According to r2SCAN, CaAu₂Sb [Fm3̄m] has a plasma frequency ωp of 6.52 eV, a √⟨v_F²⟩ of 8.70 ×10⁵ m/s and a bulk resistivity × electron mean free path of 11.0 ×10⁻¹⁶ Ω m².
At the r2SCAN level, La₅AlSi₂O₁₃ [Pm] shows a bulk modulus B of 129 GPa.
According to r2SCAN, YAgGa₂ [Cmcm] has a ⟨V_Bader⟩(Y) of 16.2 Å³, a ⟨V_Bader⟩(Ag) of 21.7 Å³ and a ⟨V_Bader⟩(Ga) of 19.7 Å³.
At the r2SCAN level, Au₂BiAs [R3̄m] shows an unsigned quadrupole coupling constant (QCC) of As of 12.1 MHz and a position of the highest-frequency peak in the arsenic NQR spectrum of 6.05 MHz.
At the r2SCAN level, ScAu₈Ga₂ [C2/m] shows a computed band gap of 0.00 eV.
At the r2SCAN level, Ba₄Rh₃NbO₁₂ [R3̄m] shows a plasma frequency ωp of 0.25 eV, a √⟨v_F²⟩ of 0.87 ×10⁵ m/s, a bulk resistivity × electron mean free path of 753 ×10⁻¹⁶ Ω m², a plasma frequency along the direction where it is lowest of 0.20 eV, a maximum plasma frequency of 0.32 eV and a resistivity–mean free path product along the best axis of 529 ×10⁻¹⁶ Ω m².
At the r2SCAN level, CaMgCd4 [C2/m] shows a ρλ along the worst axis of 12.5 ×10⁻¹⁶ Ω m².
At the r²SCAN+U shifted to the HSE06 gap level, Ca₂MnTaO₆ [P2₁/m] shows a computed onset–gap separation (E_onset − E_gap) of 0.29 eV, an energy at which direct absorption first reaches 10 per micrometre of 3.67 eV, an α at 589 nm (direct transitions only) of 0.00 per μm and a maximum theoretical PV efficiency for a 0.5-micrometer-thick absorber (direct absorption only) of 7.2 %.
At the r²SCAN+U level, MnPaAsO₆ [P3̄1c] shows a magnetic moment of 0.00 μB/atom.
According to r2SCAN, La2AuGa2 [C2/m] has a heat of formation of -0.79 eV atom⁻¹.
According to r2SCAN, NdFeSi₂ [Cmcm] has a ρλ along the worst axis of 39.5 ×10⁻¹⁶ Ω m².
According to r2SCAN, Er₂Au₂In [P4/mbm] has an EFG tensor eigenvalue Vzz for In of 7.05 ×10²¹ V/m², a η of the EFG at In of 0.00, an unsigned quadrupole coupling constant (QCC) of In of 132 MHz and a position of the highest-frequency peak in the indium NQR spectrum of 21.9 MHz.
According to r2SCAN, Pt₂Au₃ [R3̄m] has a modulus of elasticity in shear of 35.6 GPa, an E of 101 GPa, a Poisson's ratio σ of 0.41, a theoretical density of 19.7 g/cc, a B of 193 GPa and an elastic anisotropy index Aᵁ of 1.5.
At the r2SCAN level, La₃Co₇Ni₂ [R3̄m] shows a density of states at the Fermi level of 0.32 per eV per atom.
According to r²SCAN+U shifted to the HSE06 gap, rhombohedral perovskite LaCoO₃ has a static refractive index n(0) of 2.45, an electronic contribution to the dielectric constant of 6.01, a RI at 589 nm of 2.63, a double refraction at long wavelengths of 0.049, a double refraction for 589 nm light of 0.067 and an energy at which direct absorption first reaches 1 per micrometre of 2.90 eV.
At the r²SCAN+rVV10 level, Rb₂Hg₂PdCl₈ [C2/m] shows a nearest-neighbour bond length d(Pd–Cl) of 2.31 Å, a nearest-neighbour bond length d(Hg–Cl) of 2.34 Å and a nearest-neighbour bond length d(Rb–Cl) of 3.33 Å.